First-principles data

[DFT (LDA)] zirconium oxysulfide (ZrOS) (P3m1): formation enthalpy = -2.6 eV/atom
[rVV10] PbSe (Cmcm): formation enthalpy = -0.5 eV/atom; vs measured: PbSe (Fm-3m): formation enthalpy = -102.9 kJ/mol (298 K)
[SevenNet-l3i5 (machine-learned potential)] Ta6AlSi (Pm-3): formation enthalpy = -0.2 eV/atom
[SCAN] Nb2VRu3Si3 (Amm2) (remark: doubtful: it includes the strain energy of another functional's geometry): formation enthalpy = -0.6 eV/atom